Simulation summary

Q: What does PET-OMat-S (machine-learned potential) give for Cu2MnCl4 (I-4)?
A: The compression modulus is 21 GPa.

Q: What does DFT (PBEsol) give for NaRhF6 (#148)?
A: The formation energy from the elements is -1.80 eV per atom.

Q: What does r2SCAN meta-GGA give for Pb2CdSnTe4 (#66) (+1.6% [100] uniaxial strain)?
A: The atomic volume is 32.7 Å³/atom.

Q: What does rev-vdW-DF2 give for Bi3InS6 (#166) (17% unlike-species pairs, R-3m ordering)?
A: The calculated band gap E_g is 0.67 eV.

Q: What does r2SCAN meta-GGA give for Ag7Cu (#65)?
A: The formation energy from the elements is 0.04 eV per atom.

Task: estimate the MACE-MPA-0 (machine-learned potential) result for DyCoAl2 (#63).
Answer: frequency of the lowest Γ-point optical mode (negative values denote imaginary frequencies) 80.96 cm-1

In experiments on unstrained In2O3 (cubic, Ia-3), the band gap is 2.8 eV (direct).
Q: What does mBJ give for corundum-type In2O3 (R-3c) (-4.5% uniaxial strain along [1-100])?
A: The calculated direct band gap is 3.139 eV.

Task: estimate the r2SCAN meta-GGA result for Y4RuNi3 (I4/mmm) (I4/mmm order with 50% unlike pairs).
Answer: formation energy from the elements -0.34 eV per atom

Q: What does HSE06 hybrid DFT give for ordered HgSe0.5S0.5 (#115) (remark: doubtful: it includes the strain energy of another functional's geometry)?
A: The formation energy from the elements is -0.25 eV per atom.

Q: What does HSE06 hybrid DFT give for Rb5CuAs2 (#166) (using the Cs5CuAs2 cell parameters)?
A: The calculated direct band gap is 0.864 eV.

Task: estimate the r2SCAN meta-GGA result for PbZn3SSe3 (Pmm2).
Answer: atomic volume 25.2 Å³/atom

Task: estimate the HSEsol result for Gd2Co2B3C (#1) (at 1.5 GPa).
Answer: calculated band gap E_g 0.00 eV

Q: What does DFT-LDA give for BTe (Fmm2) (+1.12% shear strain between [010] and [100])?
A: The calculated direct band gap is 2.307 eV.

Task: estimate the mBEEF result for Sr2IrPtSi2 (#115).
Answer: atomic volume 24.7 Å³/atom

Task: estimate the mBJ result for SrMgO4 (#5) (ε_biax = +1.5% in the (100) plane).
Answer: harmonic mean of the directional hole effective masses 2.342 m_0 and median optical excitation energy 11.97 eV

Task: estimate the SCAN+rVV10 result for MgCdS2 (P3m1) (on the lattice of MgZnS2).
Answer: harmonic mean of the directional hole effective masses 0.577 m_0